Compound; Space group; System; Theory; Result
ferroelectric LiTaO3; R3c; Ce on Ta's site; DD-RSH-CAM; "distance from the Ce atom to its nearest neighbour, O (charge +3) 2.09 Å; displacement of the Ce atom from the lattice site (charge +3) 0.19 Å; distance from the Ce atom to its nearest neighbour, O (charge +1) 2.07 Å; displacement of the Ce atom from the lattice site (charge +1) 0.15 Å; distance from the Ce atom to its nearest neighbour, O (charge -1) 2.12 Å; displacement of the Ce atom from the lattice site (charge -1) 0.03 Å"
YAG (YAG); -; Ce_Y defect; r²SCAN; "distance from the Ce atom to its nearest neighbour, O (charge -1) 2.41 Å; displacement of the Ce atom from the lattice site (charge -1) 0.01 Å"
rhombohedral lanthanum aluminate; R3̄c; Ce_Al defect; DD-RSH-CAM; "distance from the Ce atom to its nearest neighbour, O (charge +1) 2.11 Å; displacement of the Ce atom from the lattice site (charge +1) 0.00 Å; distance from the Ce atom to its nearest neighbour, O (charge 0) 2.18 Å; displacement of the Ce atom from the lattice site (charge 0) 0.00 Å"